Computed values

According to r²SCAN, MnAl3 (Cmcm) has a bulk modulus B of 95 GPa.
At the AFQMC on cohesion (with the RPA's size correction) level, HgBeTe2 (I-42d) shows an E_coh (AFQMC) of 2.539 eV per atom and a proportion of the cohesion energy arising from correlation effects of 46 %.
According to r²SCAN, chalcopyrite-ordered Ga2SbAs has a volume per atom of 25.6 A^3/atom.
According to r²SCAN, Sr2Rh4PtB4 (Fmmm) has a bulk modulus B of 168 GPa.